Calculated properties

According to PBE, HfOF2 in P21/c, #14 has an enthalpy of formation of -3.63 eV/atom.
According to PBE, the Mn-Rh-Bi compound Mn3Rh4Bi in R-3m, #166 has an enthalpy of formation of -0.11 eV/atom.